Nb13Rh3 (Amm2), Ag substituting for Rh (next to 12 Nb and 2 Rh), 1 in 6
functional: r²SCAN
substitution energy: 1.72 eV

stannite-type CZTSe, Al_Cu, on 1 of 8 sublattice sites
functional: vdW-DF
remark: doubtful: it includes the strain energy of another functional's geometry
substitution energy: -1.25 eV

tetragonal AgZn2AlS4 (I-42m), Au_Zn, on 1 of 8 sublattice sites
functional: r²SCAN
substitution energy: 2.89 eV

trigonal NbSn4S8Se2 (P-3m1), Br_Se, on 1 of 6 sublattice sites
functional: rVV10
remark: doubtful: the cells may differ in a second way, such as a distortion that only some of them made, so their differences needn't come from the stated change
substitution energy: -0.74 eV

monoclinic ordered Sn0.375Ge0.375Si0.25 (Pm), Tl_Sn (next to 2 Ge, 1 Si and 1 Sn), on 1 of 12 sublattice sites
functional: SG4
remark: doubtful: it includes the strain energy of another functional's geometry
substitution energy: 1.06 eV

α-zinc phosphide, Ti_Zn (site 1 of 3), on 1 of 24 sublattice sites
functional: vdW-DF-cx
remark: doubtful: it includes the strain energy of another functional's geometry
substitution energy: -0.33 eV

CdSiP2 (I-42d), Cu substituting for Cd, 1 in 8
functional: PET-OMAD-S (machine-learned potential)
substitution energy: 0.34 eV

La5CuBi3 (P63/mcm), Pd substituting for Cu, 1 in 4
functional: SevenNet-l3i5 (machine-learned potential)
substitution energy: -1.34 eV

rhombohedral Ca4Sn3GeN8 (R-3m), Sb_Sn, on 1 of 6 sublattice sites
functional: r²SCAN
remark: doubtful
substitution energy: 2.04 eV

In2Ga2Al3N7 (Cm), B substituting for Al (site 3 of 3), 1 in 6
functional: r2SCAN+D3(BJ)-ATM
substitution energy: 2.87 eV

orthorhombic Sr2Ag3ZnAl4 (C222), Li_Ag (4-fold site), on 1 of 9 sublattice sites
functional: PET-OMat-S (machine-learned potential)
substitution energy: 0.33 eV

Pb2SeTe (Pm), Sb substituting for Te (site 2 of 3), 1 in 6
functional: r²SCAN
remark: doubtful
substitution energy: 1.35 eV

tetragonal PbTiO3 (P4mm), Pt substituting for Ti, 1 in 6
functional: HSE06
substitution energy: 9.11 eV

trigonal MgCd4Hg3S8 (P3m1), Al_Hg (site 3 of 3), on 1 of 9 sublattice sites
functional: SevenNet-l3i5 (machine-learned potential)
substitution energy: -2.06 eV

monoclinic In2HfSe3 (P21/m), Zn_In (6-fold site), on 1 of 8 sublattice sites
functional: PET-MAD-S 1.6 (machine-learned potential)
remark: doubtful: it includes the strain energy of another functional's geometry
substitution energy: 1.09 eV

hexagonal YRu6As4 (P-6m2), Pb_As (9-fold site), on 1 of 12 sublattice sites
functional: HSE06
substitution energy: 3.74 eV

YRh2GaSi (P4/nmm), Zr substituting for Y, 1 in 8
functional: PET-OMat-S (machine-learned potential)
substitution energy: 0.91 eV

NaCl-type indium monoselenide, Li_In, on 1 of 16 sublattice sites
functional: MS1
remark: doubtful: it includes the strain energy of another functional's geometry
substitution energy: -1.74 eV

Rh2CuSi (Fm-3m), Pd substituting for Rh, 1 in 16
functional: r²SCAN
substitution energy: 0.21 eV

La2ScPd4Sb3 (C222), Sr substituting for La, 1 in 6
functional: PBEsol
substitution energy: 0.53 eV

monoclinic InGa5PAs5 (Pm), Zn_Ga (site 4 of 5), on 1 of 10 sublattice sites
functional: LDA
remark: doubtful: it includes the strain energy of another functional's geometry
substitution energy: 0.69 eV

cubic ordered Sr0.75Ca0.25Se (Pm-3m), Ba_Sr, on 1 of 12 sublattice sites
functional: r2SCAN+D3(BJ)
remark: doubtful: it includes the strain energy of another functional's geometry
substitution energy: 0.26 eV

tetragonal manganese aluminum (MnAl) (P4/mmm), Au_Al, on 1 of 16 sublattice sites
functional: HSE06
remark: doubtful: it includes the strain energy of another functional's geometry
substitution energy: -0.49 eV

monoclinic BaHBr2 (P2/m), Eu_Ba (10-fold site), on 1 of 8 sublattice sites
functional: HSE06
substitution energy: 0.62 eV

chalcopyrite AgGaSe2 (I-42d), I substituting for Se, 1 in 16
functional: PET-OMAD-S (machine-learned potential)
substitution energy: 0.68 eV

trigonal InSiTe3 (P-31m), Ca_In, on 1 of 6 sublattice sites
functional: rVV10
substitution energy: -2.02 eV

triclinic Ti2WMoC3 (P1), Nb_Mo, on 1 of 4 sublattice sites
functional: MS0
remark: doubtful: it includes the strain energy of another functional's geometry
substitution energy: -0.73 eV

orthorhombic Hf2Zn3Ga (Fmmm), Al_Zn (site 2 of 2), on 1 of 18 sublattice sites
functional: r2SCAN+SOC
remark: doubtful: it includes the strain energy of another functional's geometry
substitution energy: -0.30 eV

CsCl-type RhIn (Pm-3m), Hf_Rh, on 1 of 16 sublattice sites
functional: PBEsol
substitution energy: 1.26 eV

triclinic Ta2WMoSe8 (P1), Sb_Se (site 7 of 8), on 1 of 16 sublattice sites
functional: r2SCAN+rVV10
substitution energy: 2.26 eV

Ag6GaAl (P4/mmm), Li substituting for Ag (next to 8 Ag and 4 Ga), 1 in 24
functional: HSE06
substitution energy: -0.63 eV

monoclinic ordered Sn0.0625Ge0.375Si0.5625 (Pm), Ga_Si (site 1 of 9), on 1 of 18 sublattice sites
functional: r²SCAN
substitution energy: 0.14 eV